HSEsol run on tetragonal Cs2PdI2Cl4 in I4/mmm finished: computed direct gap E_g^dir = 1.93 eV, computed band gap including spin-orbit coupling = 1.50 eV, ρ = 4.39 g/cc, energy relative to the most stable decomposition products = 3 meV per atom
HSE06 run on trigonal LiSbSe2 in P-3m1 finished: computed direct gap E_g^dir = 1.21 eV
r2SCANh run on V2F9 in P1 finished: computed direct gap E_g^dir = 0.94 eV, ρ = 3.20 g/cc
HSE06 run on cubic NaTl2LuF6 in Fm-3m finished: computed direct gap E_g^dir = 5.72 eV